Simulation summary

Q: What does r2SCAN give for Y<sub>4</sub>Ag (I4/m)?
A: The a-axis lattice constant is 8.940 Å and the lattice parameter c is 3.690 Å.

Q: What does r2SCAN give for Pd4AgAu2 (C2/c)?
A: The volumetric mass density is 13.75 g/cm^3, the mean nearest-neighbour (NN) spacing is 2.803 Å, the a-axis lattice constant is 4.893 Å, the b lattice parameter is 19.90 Å, the lattice parameter c is 4.892 Å and the β angle of the conventional unit cell is 109.9 degrees.

Task: estimate the PBEsol result for Sn<sub>3</sub>Si<sub>5</sub>Ge<sub>8</sub> (R3m).
Answer: ΔH<sub>f</sub> 0.1 eV per atom

Task: estimate the r2SCAN result for Fe2MnSnN (P4/mmm) (remark: doubtful).
Answer: bulk modulus B 117 GPa

Task: estimate the HSE06 result for a Ga-on-Zn substitution in FrZnAs (P-6m2) (1 in 12).
Answer: calculated largest energy gap near the Fermi level 0.632 eV and calculated ε(lowest unoccupied) − ε(highest occupied) 0.000 eV

Task: estimate the r2SCAN result for BaFeP(100) (P4/nmm) (9.5 Å film).
Answer: mean nearest-neighbour (NN) spacing 2.472 Å, film thickness (nucleus to nucleus) 8.529 Å and minimum nearest-neighbour distance 2.140 Å

Q: What does r2SCAN give for Ni substituting for Fe in Y2Mn3FeSi4 (P-4m2) (1 in 4)?
A: The substitutional energy is -0.6 eV.

Task: estimate the r2SCAN+SOC result for BaPdZnAl (R3m).
Answer: near-Fermi-level density of states (DOS, window half-width ≈ 0.4 eV) 0.661 states/eV per atom

Q: What does LDA give for a Bi-on-Sb substitution (next to 6 Te) in GeSb<sub>4</sub>STe<sub>6</sub> (P-3m1) (1 in 12)?
A: The calculated ε(lowest unoccupied) − ε(highest occupied) is 0.192 eV.

Q: What does HSE06 give for the (110) surface of Ba2YMoO6 (Fm-3m) (11.8 Å film)?
A: The WF is 2.8 eV.

Task: estimate the PBEsol result for Ba<sub>2</sub>Cu<sub>3</sub>AgO<sub>4</sub> (C2/m).
Answer: ΔH<sub>f</sub> -1.3 eV per atom

Task: estimate the AM05 result for a Sb-on-Si substitution in TiTa<sub>2</sub>Si<sub>2</sub> (P4/mbm) (1 in 12).
Answer: substitutional energy 2.7 eV

Q: What does PBEsol give for MnFeAl(100) (P4/nmm) (4.2 Å film)?
A: The net spin moment is 1.6 Bohr magnetons per atom.

Q: What does MGGAC give for AgCrTe<sub>2</sub>(11-20) (R-3m) (7.9 Å film)?
A: The ionization energy is 5.5 eV.

Task: estimate the MS-B86bl result for an Ag-on-In substitution in PdAu<sub>4</sub>In<sub>2</sub> (Cmmm) (1 in 8).
Answer: near-Fermi-level density of states (DOS, window half-width ≈ 0.4 eV) 0.348 states/eV per atom

Task: estimate the r2SCAN result for a Cr-on-Mg substitution in NaCl-type MgSe (1 in 16).
Answer: a-axis lattice constant 5.459 Å, average distance from the dopant site to its 6 nearest neighbors 2.706 Å and relative variation of the volume per atom -0.266 %

Task: estimate the HISS result for Ca substituting for V in A15 V3Pd (Pm-3n) (8.33% Ca).
Answer: near-Fermi-level density of states (DOS, window half-width ≈ 0.4 eV) 0.549 states/eV per atom

Q: What does r2SCAN+rVV10 give for Pd substituting for Pt (10-fold site) in CaPt4Ga6 (P-6m2) (1 in 12)?
A: The near-Fermi-level density of states (DOS, window half-width ≈ 0.4 eV) is 0.353 states/eV per atom.

Task: estimate the HSE06 result for the neutral Sn self-interstitial in Sr<sub>2</sub>Pt<sub>4</sub>Ga<sub>3</sub>Sn (P-4m2) (30-atom cell, from the pure elements) (remark: doubtful: it includes the strain energy of another functional's geometry).
Answer: formation energy 1.8 eV

Q: What does HSE06 give for a (100) slab of BaTiNiAs<sub>2</sub> (about 12 Å thick, with Zr for the outermost Ti)?
A: The net spin moment is 0.0 Bohr magnetons per atom.

Task: estimate the PBEsol result for a Hg-on-Ga substitution in B2 CoGa (1 in 16).
Answer: near-Fermi-level density of states (DOS, window half-width ≈ 0.4 eV) 0.610 states/eV per atom

Task: estimate the PBEsol result for a neutral As-on-Se antisite (next to 3 As and 3 Bi) in a sheet of BiAsSe3 (45-atom cell, from the pure elements).
Answer: formation energy 1.4 eV

Q: What does N12-SX give for Cd2HgS3 (Cmc21)?
A: The calculated bandgap energy is 1.6 eV.

Task: estimate the HSE06 result for a (010) film of Ti2GaGe3 (about 11 Å thick (on the ordered crystal's own axes), with Hf for the outermost Ti).
Answer: calculated bandgap energy 0.0 eV